Calculated properties

crystal & symmetry & case & theory & remark & result \\
\hline
SnCa6O8 & Fm-3m & H on the O site (6-fold site), sublattice concentration 1/16 & mTASK & doubtful & net spin magnetic moment per cell 0.222 μB; largest on-site spin moment 0.063 μB \\
PdAg2F6 & P-31m & neutral Pd-on-Ag antisite, 27-atom cell & LDA & - & net spin magnetic moment per cell 1 μB; largest on-site spin moment 0.815 μB \\
2H epsilon-gallium(II) selenide & - & Ir on the Ga site (site 1 of 2), sublattice concentration 1/16 & rVV10 & doubtful & net spin magnetic moment per cell 0.222 μB; largest on-site spin moment 0.122 μB \\
NaCl-type cadmium sulphide & - & Er on the Cd site, sublattice concentration 1/16 & HSE06 & doubtful & net spin magnetic moment per cell 3 μB; largest on-site spin moment 3.006 μB \\
CaC2-type barium peroxide & - & Gd on the Ba site, sublattice concentration 1/8 & r2SCAN & doubtful: the cell isn't fully relaxed & net spin magnetic moment per cell 8 μB; largest on-site spin moment 6.900 μB \\
ordered Mg0.5Cd0.25Zn0.25Te & Amm2 & Cu on the Cd site, sublattice concentration 1/4 & WC & doubtful & net spin magnetic moment per cell 0.122 μB; largest on-site spin moment 0.031 μB \\
Sn3TiS8 & P-3m1 & Br on the S site (site 3 of 4), sublattice concentration 1/24 & DSH & doubtful & net spin magnetic moment per cell 0.500 μB; largest on-site spin moment 0.065 μB \\
O1-NiO2 & P-3m1 & Cd substituting for Ni, 16.7% Cd & r2SCAN+rVV10 & - & net spin magnetic moment per cell 2 μB; largest on-site spin moment 0.279 μB \\
MnCuBr6 & C2/m & Ag on the Cu site, sublattice concentration 1/4 & rVV10 & doubtful & net spin magnetic moment per cell 9.444 μB \\
Cr3InMg2S8 & R-3m & vanadium on the Cr site, sublattice concentration 1/6 & r2SCAN+rVV10 & not the ground state & net spin magnetic moment per cell 17 μB; largest on-site spin moment 2.916 μB \\
Co3B2O6 & Pnnm & Fe on the Co site (site 1 of 2), sublattice concentration 1/12 & PBEsol & not the ground state & net spin magnetic moment per cell 37 μB; largest on-site spin moment 3.627 μB \\
ReRb2Br6 & Fm-3m & neutral Re self-interstitial, 36-atom supercell & TASK & not the ground state & net spin magnetic moment per cell 9.004 μB; largest on-site spin moment 2.797 μB \\
Hg2PdRb2Cl8 & C2/m & neutral Hg-on-Rb antisite defect, 26-atom supercell & r2SCAN+D3(BJ) & - & net spin magnetic moment per cell 1 μB; largest on-site spin moment 0.467 μB \\
Al2SiS & I-42d & Ni substituting for Al, 1 in 32 & r2SCAN & - & net spin magnetic moment per cell 1 μB; largest on-site spin moment 0.757 μB \\
TaTlFr2O4 & Imm2 & neutral Tl-on-Ta antisite defect, 32-atom supercell & DSH & - & net spin magnetic moment per cell 2 μB; largest on-site spin moment 0.657 μB \\
ordered Sc0.5In0.5N & P-4m2 & C on the N site, sublattice concentration 1/16 & r2SCAN & - & net spin magnetic moment per cell 1 μB \\
Tl2ScLaSe4 & P2/m & Cd on the Tl site (site 2 of 2), sublattice concentration 1/8 & LDA & doubtful & net spin magnetic moment per cell 0.279 μB; largest on-site spin moment 0.119 μB \\
V2MgO4 & I4_1/amd & Cr on the vanadium site, sublattice concentration 1/8 & HSE06 & - & net spin magnetic moment per cell 1 μB; largest on-site spin moment 2.600 μB \\
VNbO4 & Pmma & neutral Nb vacancy, 24-atom cell & HISS & - & net spin magnetic moment per cell 3 μB; largest on-site spin moment 0.857 μB \\
LiScRhSb & F-43m & neutral Rh-on-Li antisite, 64-atom cell & PBEsol & - & net spin magnetic moment per cell 1.996 μB; largest on-site spin moment 0.683 μB \\
Cs2TlTiCl6 & R-3 & Se substituting for Cl, 1 in 18 & r2SCAN+D3(BJ) & - & net spin magnetic moment per cell 2 μB; largest on-site spin moment 0.869 μB \\
Pb3SrS4 & Cmmm & Sb on the S site (next to 5 Pb and 1 Sr), sublattice concentration 1/16 & HSE12s & doubtful & net spin magnetic moment per cell 0.500 μB; largest on-site spin moment 0.200 μB \\
Al3Fe4V & P4/mmm & Sn on the Al site (site 2 of 2), sublattice concentration 1/12 & MS-B86bl & doubtful & net spin magnetic moment per cell 4.252 μB \\
NaRbS & P4/nmm & Pb on the Na site, sublattice concentration 1/8 & PBEsol+D3(BJ) & - & net spin magnetic moment per cell 0.926 μB; largest on-site spin moment 0.164 μB \\